{"formula": "indium gallium oxide (amorphous, 1 In per 5 Ga)", "case": "Ga atom (bonded to 4 O; to 5 O without the defect; 2.30 Å from the defect) at an O vacancy (charge 0; the missing O was bonded to 3 Ga; nearest metals Ga at 1.5 Å, Ga at 1.6 Å, Ga at 2.3 Å, In at 3.5 Å and Ga at 3.7 Å)", "xc": "r2SCAN", "remark": "such values missed their lab check; a learned potential made the glass", "quadrupole coupling C_Q of ⁷¹Ga [MHz]": 23.6, "field-gradient asymmetry η": 0.64}
{"formula": "gallium zinc oxide (amorphous, 5 Ga per 1 Zn)", "case": "Ga atom (bonded to 4 O; 3.76 Å from the defect) at an O vacancy with one H 2.8 Å away (charge -1; as H on metal; the missing O was bonded to 3 Ga; the metals nearest to the vacant site are Ga at 1.5 Å, Ga at 1.6 Å, Ga at 2.3 Å, Ga at 2.9 Å and Ga at 3.1 Å)", "xc": "HSE06 on r²SCAN geometries", "remark": "such values missed their lab check; a learned potential made the glass; metals trap two of the electrons", "quadrupole coupling C_Q of ⁷¹Ga [MHz]": 25.0}
{"formula": "gallium zinc oxide (amorphous, 2 Ga per 1 Zn)", "case": "Ga atom (bonded to 4 O at 1.83 to 1.89 Å), defect-free, melt-quenched sample 8", "xc": "r2SCAN", "remark": "such values missed their lab check; a learned potential made the glass", "quadrupole coupling C_Q of ⁷¹Ga [MHz]": 19.1, "field-gradient asymmetry η": 0.12}
{"formula": "indium gallium oxide (amorphous, 1 In per 2 Ga)", "case": "Ga atom (bonded to 4 O; 3.72 Å from the defect) at interstitial H (charge +1; as a hydroxyl; nearest metals Ga at 2.6 Å, Ga at 2.6 Å, Ga at 2.7 Å, Ga at 3.1 Å and In at 3.3 Å)", "xc": "r2SCAN", "remark": "such values missed their lab check; a learned potential made the glass; includes a lasting rearrangement of the glass; the sign means little, as η is near 1", "quadrupole coupling C_Q of ⁷¹Ga [MHz]": -24.3, "field-gradient asymmetry η": 0.95}
{"formula": "amorphous In-Ga-Zn oxide (In:Ga:Zn = 1:4:1)", "case": "Ga atom (bonded to 4 O; 3.44 Å from the defect) at an O vacancy with one H 2.0 Å away (charge -1; as H on metal; the missing O was bonded to 1 In and 2 Ga; the metals nearest to the vacant site are Ga at 1.5 Å, In at 1.6 Å, Ga at 2.3 Å, Ga at 3.3 Å and Zn at 3.6 Å)", "xc": "LAK on r²SCAN geometries", "remark": "such values missed their lab check; a learned potential made the glass; metals trap two of the electrons, and in HSE06 such forms are almost never as stable as charge +1; the sign means little, as η is near 1", "quadrupole coupling C_Q of ⁷¹Ga [MHz]": 4.3}
{"formula": "am-Ga2O3", "case": "Ga atom (bonded to 6 O at 1.86 to 2.21 Å), defect-free, melt-quenched sample 5", "xc": "r2SCAN", "remark": "such values missed their lab check; a learned potential made the glass", "quadrupole coupling C_Q of ⁷¹Ga [MHz]": -17.9, "field-gradient asymmetry η": 0.71}
{"formula": "a-InGaZnO (In:Ga:Zn = 2:3:1)", "case": "Ga atom (bonded to 4 O at 1.83 to 1.88 Å) (the higher in coupling of 2 such), defect-free, melt-quenched sample 5", "xc": "r2SCAN", "remark": "such values missed their lab check; a learned potential made the glass", "quadrupole coupling C_Q of ⁷¹Ga [MHz]": 11.7, "field-gradient asymmetry η": 0.77}